Computed values

When a Si atom (bonded to 1 H at 1.47 Å, 2 O at 1.62 to 1.76 Å and 1 Si at 2.31 Å; bonded to the added H; 0.2 Å into the Si0.75Ge0.25 from the interface) at interstitial H (charge +1; 0.4 Å into the amorphous SiO2 from the interface) in a stack of SiO2 on Si0.75Ge0.25(001) strained to Si is calculated with HSE06 ΔSCF (remark: atoms' shifts narrowly missed their lab check; one small model of the interface; the alloy is an ordered stand-in; includes a wider rearrangement of the stack; the frozen core made Si's shifts 12% too large in test molecules), the Si 2p chemical shift relative to the same atom in the absence of the defect is 0.64 eV.
When a Si atom (bonded to 2 O at 1.64 Å, 1 N at 1.68 Å and 1 Si at 2.29 Å; bonded to the added N; 0.6 Å into the Si from the interface) at a regular Si-Si bond with added NH (charge 0; 1.2 Å into the Si from the interface) in a stack of SiO2/Si(001) stack (structure 3) is calculated with PBEsol ΔSCF on HSE06 geometries (remark: atoms' shifts narrowly missed their lab check; one small model of the interface; the frozen core made Si's shifts 12% too large in test molecules), the Si 2p CLS vs. the average BE inside defect-free Si is 1.79 eV, the ΔE_init(Si 2p) relative to the mean binding energy inside the defect-free Si is 0.74 eV and the final-state relaxation part of the Si 2p chemical shift vs. the average line inside defect-free silicon is 1.05 eV.
When a Si atom (bonded to 3 O at 1.61 to 1.65 Å and 1 S at 2.13 Å; bonded to the added S; 0.2 Å into the amorphous SiO2 from the interface) at an O vacancy with added S (charge 0; 0.7 Å into the amorphous InGaZnO4 from the interface) in a stack of amorphous InGaZnO4 capped with amorphous SiO2 is calculated with PBEsol ΔSCF on HSE06 geometries (remark: atoms' shifts narrowly missed their lab check; one small model of the interface; the frozen core made Si's shifts 12% too large in test molecules), the Si 2p chemical shift from the average binding energy in the bulk-like region of the amorphous SiO2 in the absence of the defect is -0.75 eV, the initial-state component of the Si 2p binding-energy shift, referenced to the average peak position inside the pristine a-SiO2 is 0.04 eV and the final-state relaxation component of the silicon 2p photoemission shift from the average line inside the amorphous SiO2 before the defect is introduced is -0.79 eV.
When a Si atom (bonded to 1 H at 1.49 Å, 2 O at 1.63 Å and 1 Ge at 2.46 Å; bonded to the added H; 0.5 Å into the amorphous SiO2 from the Si0.75Ge0.25/SiO2 interface at the channel's upper face) at interstitial H (charge 0; spin moment 1 μB; 1.4 Å into the amorphous SiO2 from the Si0.75Ge0.25/SiO2 interface at the channel's upper face) in a stack of HfO2/SiO2 on Si0.75Ge0.25(001) strained to Si is calculated with HSE06 ΔSCF (remark: atoms' shifts narrowly missed their lab check; one small model of the interface; the alloy is an ordered stand-in; the mean of any spin-split line; the frozen core made Si's shifts 12% too large in test molecules), the Si 2p chemical shift relative to the same atom in the absence of the defect is 0.14 eV.